DFT results

Ga$_2$InSb$_3$ (space group P3m1) / PET-OMAD-S (machine-learned potential) / lowest ω$_{opt}$(Γ) (< 0 if imaginary): 31.26 cm-1
Nb3V2CN4 (space group Amm2) / r2SCAN / average volume per atom: 10 A^3/atom
BrI$_2$PbTl (space group P4/mmm) / PBE0@PBE / calculated band gap: 2.4 eV
Co$_6$TaTi (space group P4/mmm) / MACE-MPA-0 (machine-learned potential) / formation enthalpy: -0.3 eV per atom